Sn(NMe2)4 adsorbed on α-cristobalite SiO2(101) with 4.9 Si-CH3 per nm², coverage 0.61 per nm², intact by rev-vdW-DF2//r2SCAN+rVV10 (remark: not checked against measurements; at best metastable, as a reacted form is lower in r2SCAN+rVV10) -> Ead (negative values indicate attraction to the surface) -0.45 eV
Al(CH3)3(ads) + TiBr4(ads) → Al(CH3)3Br(ads) + TiBr3(ads) on Al-terminated γ-TiAl(110) by harmonic transition-state theory on r2SCAN+rVV10//rev-vdW-DF2 (remark: the same calculation in rev-vdW-DF2 missed its lab check on barriers; the energy of spin polarization is rev-vdW-DF2's; may be too high, as its change with spin is borrowed; the path may rise further; a much lower path may exist; only an estimate, as no saddle converged; the slab's lower magnetic state isn't used) -> common logarithm of the rate constant of the forward reaction in s⁻¹ per site, at 200 °C and unit coverages -18.3, common logarithm of the rate constant of the forward reaction in s⁻¹ per site, at 300 °C and unit coverages -12.9, common logarithm of the rate constant of the forward reaction in s⁻¹ per site, at 400 °C and unit coverages -9.2, lg(k_rev/s⁻¹) at 300 °C, site-normalised, unit coverages -7.8
beta-Ga2O3 (space group C2/m), interstitial O, charge -1, spin 1/2, about Ci symmetry, nucleus: Ga with 6 O at 1.87 to 2.11 Å, 3.43 Å from the atom with the most spin, mean of 2 alike by r2SCAN on HSE06 geometries (remark: this charge is never the stable one) -> ⁶⁹Ga quadrupole coupling constant -20.2 MHz, Voronoi spin population of the atom -0.001 electrons
dissociation of adsorbed SiClN(CH3)2 into adsorbed N(CH3)2 and SiCl on the Si-terminated Mo3Si(110) surface by harmonic transition-state theory on RPBE//rev-vdW-DF2 -> 200 °C forward rate constant, log10(k/s⁻¹) 6.6, 300 °C forward rate constant, log10(k/s⁻¹) 7.7, 400 °C forward rate constant, log10(k/s⁻¹) 8.5, lg(k_rev/s⁻¹) at 300 °C, site-normalised, unit coverages 9.2
penetration of atomic boron into the silicon-terminated (111) surface of C54-phase TiSi2, axes a < b < c, 1.5 B atoms/nm², from its most stable site up to 2.15 Å deep to that 2.15 to 4.3 Å deep by BEEF-vdW on rescaled rev-vdW-DF2 geometries (remark: not checked against measurements; the clean surface is partly reconstructed) -> Ea (overall, without ZPE) 1.46 eV
hydroxylated rutile SnO2(110), with 4.7 terminal OH and 4.7 bridging OH per nm², after adsorbing 3.1 HF per nm², simulation cell with a 1.29 nm² cross-section parallel to the surface by rev-vdW-DF2//r2SCAN+rVV10 (remark: sensitive to the slab's thickness) -> vacuum level offset between the modified and unmodified surfaces (modified minus unmodified), referenced to the bulk-like region of the slab -0.09 eV
gaseous Si(CF3)Cl2, name: dichloro(trifluoromethyl)silicon by ωB97M-V//ωB97X-D3(BJ) -> ΔE_relax (cation, neutral geometry → cation geometry) -1.17 eV, ΔE for anion relaxation from the neutral equilibrium structure -0.96 eV
second intermediate in the aqueous cleavage of the Si-N bond of Si(CH3)(OH)2-NHSiH3 (a cluster model of SiCN) by F⁻, 3 further explicit waters, etchant at 1 mol/L, associative path; at this point: adduct by B3LYP-D4/C-PCM -> Si–N distance to the leaving group 2.097 Å, new-bond length d(Si–F) 1.727 Å, ∠(new ligand–central atom–leaving group) 173 deg
InGaZnO4 (space group P2/m), Mg on Zn's site next to a vacancy of Zn, Ga and Zn ordered in rows, charge -1, spin 1/2, about C1 symmetry by HSE06 (remark: this charge is never the stable one) -> net unpaired spin on all gallium atoms combined -0.01 electrons, net unpaired spin on all indium atoms combined 0.00 electrons, net unpaired spin on all magnesium atoms combined 0.00 electrons, net unpaired spin on all oxygen atoms combined 1.01 electrons, net unpaired spin on all zinc atoms combined 0.01 electrons
an interstitial O2 molecule in amorphous In-Ga-Zn oxide (In:Ga:Zn = 2:1:1), at a site beside a void where it rests at charge 0 as a triplet O2 molecule, with O bonded to In at 2.54 Å, In at 2.57 Å, and O bonded to no metal by DD-PBE0 (remark: a learned potential made the glass; not checked against measurements, and a related check on crystals missed; one site in one model) -> (0/-1) charge transition level below the CBM 1.30 eV
hydrogen interstitial (H_i) in a-In-Ga-Zn-O with In:Ga:Zn = 1:2:1, structure 8, 171 atoms per cell by HSE06 + transition-state theory with r2SCAN prefactors (remark: a learned potential made the glass; the activation energy is too high, to judge by measurements) -> Ea of defect diffusion in charge state +1, 100–400 °C 1.67 eV, log10 of the Arrhenius prefactor of the diffusivity in cm²/s for charge +1 between 100 and 400 °C -0.8
Co(Me-amd) adsorbed on Co/Si-terminated CoSi2(110), Me-amd: N,N'-dimethylacetamidinate by RPBE//rev-vdW-DF2 (remark: the same calculation in rev-vdW-DF2 missed its lab check) -> formation energy relative to Co(s), CH4(g), NH3(g) and H2(g) 3.94 eV